Computed values

rhombohedral HgPbCl6 [R-3]; AM05 (remark: doubtful); ⟨ε∞⟩: 6.077; polarization-averaged long-wavelength refractive index: 2.465